| Crystal | System | Method | Remark | Shortest Zn-Co distance from the solute [Å] | Shortest Zn-Si distance from the solute [Å] | Bader charge of the Zn solute [e] | Voronoi volume of the Zn solute [Å³] |
|---|---|---|---|---|---|---|---|
| substitutional Zn on the Si site at the Si-terminated CoSi2(111)/β-Si3N4(0001) coincidence interface | most stable site, solute coverage 1 atom per 0.49 nm², 4:1 coincidence cell, 0° rotation, Si3N4 strained -1.2% and -1.2% | r2SCAN | an idealized interface, with no sites tried inside the Si3N4 | 2.35 | 2.39 | 0.31 | 13.8 |